| Compound | Space group | System | Functional | Remark | Result |
|---|---|---|---|---|---|
| wz-AlN:Ca,Ta with 8.33% Ca and 4.17% Ta as percentages of all cation sites | - | cell and ions relaxed to zero stress, single Al$_{42}$Ca$_4$Ta$_2$N$_{48}$ SQS cell | r2SCAN+rVV10 | - | effective coordination number of Al 3.9; mean bond distance of Al to its bonded neighbours 1.898 angstrom; effective coordination number of Ca 4.1; mean bond distance of Ca to its bonded neighbours 2.241 angstrom; effective coordination number of Ta 3.9; mean bond distance of Ta to its bonded neighbours 1.936 angstrom |
| gas-phase dissociative ionization e⁻ + MoMe2 → MoMe⁺ + CH3 + 2 e⁻ | - | - | B2GP-PLYP-D3(BJ)//ωB97X-D3(BJ) | not checked against measurements | thermodynamic threshold energy at 0 K 9.57 eV |
| clean Si(001)-2×1, with its top layer of Ge | - | neutral Ge atom on Si's site, 2.36 nm² cell | r2SCAN+rVV10 | - | average bond length between Ge in the second atomic layer and its host neighbors 2.44 angstrom; mean length of the Ge atom's bonds to the host (in the third atomic layer (between the dimer rows)) 2.41 Å; mean length of the Ge atom's bonds to the host (in the third atomic layer (under a dimer row)) 2.41 Å; mean length of the Ge atom's bonds to the host (in the fourth atomic layer (between the dimer rows)) 2.41 Å; mean length of the Ge atom's bonds to the host (in the fourth atomic layer (under a dimer row)) 2.38 Å; average Ge–host bond length for Ge in the sixth atomic layer 2.39 angstrom |
| aqueous [FeCl5(H2O)]²⁻ | - | octahedral, sextet | ωB97M-V/SMD//B3LYP-D4 with 12 explicit outer waters | - | combined IAO charge of all outer-sphere H2O molecules -0.28 e |
| amorphous HfO2 with 6.7 F per nm² | - | reaction HfI* + F* + HI(g) → HfI2* + HF(g) at a top Hf atom (originally bonded to 5 F and 1 O), 1.19 nm² cell | RPBE//r2SCAN+rVV10 | not checked against measurements; a state may be metastable; one patch of a glass that a learned potential made; the surface is metastable, as it has a lower form | ΔE$_{uptake}$ of the ligand 0.51 eV |
| TiBr$_4$/TiN(100), clean surface | - | non-dissociative adsorption, θ = 0.86 nm⁻² | r2SCAN+rVV10 | - | surface deformation energy 0.96 eV; molecular deformation energy on adsorption 2.95 eV; adsorbate-surface interaction energy relative to the deformed fragments -8.25 eV; nonlocal dispersion component of E$_{ads}$ -0.78 eV; ΔZPVE upon adsorption 0.02 eV; highest harmonic vibrational frequency of the adsorbate 568 cm^-1 |
| surface decomposition of SiFI* to SiI* + F* on the Si termination of Mo$_3$Si(110) | - | - | optB88-vdW//rev-vdW-DF2 | not checked against measurements | ΔE$_r$ (each adsorbed species calculated separately) 0.26 eV |
| reaction AlCl3* → AlCl2* + Cl* on Al/Ni-terminated NiAl(110) precovered with 7.5 Cl per nm² | - | surface cell area 0.94 nm² | rev-vdW-DF2 | this method missed its lab check on clean surfaces' barriers; the barrier may be too high, as the path starts above the reactants' lowest state; the saddle has no imaginary mode on a rigid slab | ΔE$_{TS}$ relative to the clean surface (gas-phase reference for both) 1.64 eV |
| clean RuAl(110) surface | - | surface Ru atom (bonded to H, 6 Al and 4 Ru, and to C of the adsorbate; 0.1 Å above the adsorbate-free surface's top heavy atom; one of 3 alike) beside reacted (benzene)(1,3-cyclohexadiene)ruthenium (split into C12H13Ru (on Al and Ru) and H (on Ru)), surface concentration Γ = 1.00 nm⁻² | PBEsol ΔSCF on r2SCAN+rVV10 geometries | its lab check passed, but had no case like this; its calibration, in a metal, may not carry over; other products may be lower | binding energy of the Ru 3d5/2 photoemission line (zero at the Fermi level, calibrated using one measured line) 279.03 eV |
| the reactant complex of the gas-phase reaction MoH2Cp2 + SiH3NHSiH3 → MoH(N(SiH3)2)Cp2 + H2 | - | singlet; second reactant: a molecular model of an imide bridge; surface modeled: silicon nitride | ωB97X-D3(BJ) | - | interatomic distance for the H-H bond made in the reaction 1.98 angstrom; H–H Mayer bond order (bond formed in the reaction) 0.00 |
| MnP-type PdSi(010) with one adsorbed N atom per cell | - | 137 Å² surface cell | r2SCAN | - | mean Pd–N bond distance across the interface between added atoms and substrate 2.40 angstrom; mean Si–N bond distance across the interface between added atoms and substrate 1.73 angstrom |
| amorphous In-Ga-Zn oxide (In:Ga:Zn = 1:1:4) | - | In atom (with a share of the trapped electrons; neighbours O at 2.17, 2.17 and 2.43 Å; nearest metal Zn at 2.70 Å; 1.08 Å from the defect) at an O vacancy (charge 0; the missing O was bonded to 1 In, 1 Ga and 1 Zn; nearest metals In at 1.1 Å, Zn at 1.8 Å, Ga at 2.9 Å, Zn at 3.1 Å and Zn at 3.3 Å) | r2SCAN | a learned potential made the glass | gain ΔN$_s$ in sphere-integrated s-state occupation, referenced to the same atom in the defect-free system 0.26 |
| (111) surface of iridium carrying 1.0 F per nm² on the terrace | - | etch step *IrF2 + *F → IrF3(g) (the Ir is an adatom, and takes F from the terrace), 1.02 nm² surface cell | transition-state theory on RPBE//r2SCAN+rVV10 | not checked against measurements; a higher saddle may lie on the way; the products lie above the transition state; the saddle may be that of another motion | log10(k [s⁻¹]) of the activated step at 25 °C 9.3; log10(k [s⁻¹]) of the activated step at 250 °C 10.6; log10(k [s⁻¹]) of the activated step at 600 °C 11.3 |
| Ge(100)-2×1 covered by SH and H (one each per dimer), same-side SH arrangement along the dimer row | - | reaction S-H* + HfCl4 → S-HfCl3* + HCl (first ligand exchange), 1.28 nm² surface cell | HSE06-D3(BJ)//r2SCAN+rVV10 | r2SCAN+rVV10 missed its lab check on barriers; no saddle was found | E$_a$ (relative to the adsorbed state) 1.04 eV; overall energy barrier including desorption (largest rise from any state to a later one) 1.04 eV |
| InGaZnO4 | P2/m | vacancy of Ga next to a vacancy of O, Ga and Zn ordered in rows, charge 0, spin 1/2, on the O site with 2 Ga and 2 Zn at a mean 1.99 Å, about C1 symmetry, nucleus: Ga with 5 O at 1.88 to 2.12 Å, 3.86 Å from the atom with the most spin | DD-PBE0 on HSE06 geometries | - | ⁶⁹Ga quadrupole coupling constant 13.4 MHz; local spin population from Voronoi analysis 0.001 electrons |
| beta-Si3N4 | P63/m | Ge on Si's site next to a vacancy of Si, charge -1, spin 1/2, about C1 symmetry, nucleus: N with 2 Si at 1.69 Å, with the most spin | r2SCAN on HSE06 geometries | in a test radical the isotropic part was over 25% off the all-electron value | isotropic ¹⁴N hfcc 52.6 MHz; axial part b of the ¹⁴N hyperfine interaction (A∥ = a$_{iso}$ + 2b) 35.2 MHz |